At the r²SCAN+U level, the (010) surface plane of GeMoO4 (Cmmm) shows a surface formation energy of 1.31 J m⁻².
According to r2SCAN, In3AlO6 (R-3) has a mass density of 6.56 g/cm^3, an energy relative to competing phases of 25 meV/atom and a cohesive energy Ec of 4.97 eV/atom.
At the vdW-DF3-opt2 level, TiW17S36 (P-6m2) shows a formation energy of -0.92 eV/atom.
At the HSE06 level, Sc3AlN4 (R-3m) shows a computed band gap of 1.26 eV.
According to r2SCAN, CsHf8Ta8C8P4Se8 (P-6m2) has a total magnetic moment per atom of 0.00 μ_B/atom.
At the r2SCAN level, BaMn6Fe2Ga2As2 (I4/mmm) shows a formation energy of -0.40 eV/atom.
At the r2SCAN level, the (0001) surface of LuAgS2 (R-3m) shows a surface formation energy of 0.41 J m⁻².
At the HSE06 level, LiMn14S14I (I-4) shows a total magnetic moment per atom of 0.00 μ_B/atom.
According to r2SCAN, barium disilicate (Cmce) has a total magnetic moment per atom of 0.00 μ_B/atom.
At the HSE06 level, Gd2MgZrO6 (Ibca) (remark: without LO-TO splitting) shows a highest phonon wavenumber at q = 0 (without LO–TO splitting) of 673 cm^-1.
According to r2SCAN, MnCo4Ge6 (I-42m) has a mass density of 7.61 g/cm^3, an energy relative to competing phases of 66 meV/atom, a cohesive energy Ec of 4.20 eV/atom and an electronic DOS g(EF) of 0.28 per eV per atom.
At the r2SCAN level, Tl2TaV5O16 (Pm) shows a total magnetic moment per atom of 0.00 μ_B/atom.
According to r²SCAN+rVV10, barium diselenide (I4/mcm) has a rigidity modulus of 20 GPa and a Young's modulus E of 53 GPa.
At the r²SCAN+rVV10 level, Rb5SnO3 (C2/m) shows a mass density of 3.56 g/cm^3, an energy relative to competing phases of 16 meV/atom, a cohesive energy Ec of 3.09 eV/atom and an electronic DOS g(EF) of 0.12 per eV per atom.
At the r²SCAN+rVV10 level, BaLaPdPt (Pmmn) shows a formation energy of -0.89 eV/atom.
According to derived from HSE06, and from the study of self-trapping (r²SCAN, with the carrier's self-interaction removed), with any spin-orbit correction, Cs4NaSnWO3F9 (P21/m) has a computed Eg (incl. any SOC shift) − small electron polaron level depth of 1.52 eV.
At the HSE06 level, NaNiSi2O6 (C2/c) shows a computed min. direct gap of 1.42 eV.
According to r2SCAN, the (111) surface of Ti3Al (I4/mmm) has a surface formation energy of 2.12 J m⁻².
According to r2SCAN, SbClF2 (Ama2) has a computed min. direct gap of 4.47 eV.
At the r²SCAN+rVV10 level, Y5Te4Se4 (P2/m) shows an average volume per atom of 31.6 A^3/atom.
According to r2SCAN, Hf5NbSi10As2 (P21/m) has a bulk modulus B0 of 141 GPa.
At the r2SCAN level, ReSb5O12(SO4)4 (P-1) shows a mass density of 4.79 g/cm^3, an energy relative to competing phases of -8 meV/atom and a cohesive energy Ec of 4.28 eV/atom.
According to PBEsol, ScTi5N4 (P-1) has a rigidity modulus of 139 GPa and a Young's modulus E of 337 GPa.
According to r²SCAN+rVV10, Ba3SnSi3Se (Cc) has a bulk modulus B0 of 36 GPa.
According to r2SCAN, Ti3MoN4 (I4/mmm) has a rigidity modulus of 164 GPa and a Young's modulus E of 418 GPa.
According to r²SCANh, Zn16PbSn15As8P24 (P1) has a computed band gap of 1.37 eV.
At the r2SCAN level, LaBi7Sc7SbO24 (R3) shows a bulk modulus B0 of 94 GPa.
According to r2SCAN, the (0001) surface of Mn3FeCo4Sb2 (R-3m) has a surface formation energy of 1.53 J m⁻².
According to r2SCAN, NaBaZrSbO6 (R-3) has a bulk modulus B0 of 138 GPa.
According to r²SCAN+rVV10, Pb2ZrTiO8 (P2/c) has a formation energy of -2.29 eV/atom.
According to HSE06, MgZn8GeF20 (C2/m) has a formation energy of -2.55 eV/atom.
At the r2SCAN level, iron monosilicide (C2/m) shows a formation energy of -0.16 eV/atom. As measured, FeSi (FeSi type, P213) has a formation enthalpy of -19.2 kcal/mol.